compound & symmetry & case & method & remark & theoretical energy band gap [eV] \\
\hline
hexagonal BaPt$_2$Cu$_3$ & No. 191 & - & HSE06 & - & 0.0 \\
KCoCl$_3$ & - & slab cut parallel to the (10-10) plane, film thickness ~12 Å, plane indexed on the ordered lattice, Rb replacing the outermost K atoms & HSE06 & doubtful & 3.7 \\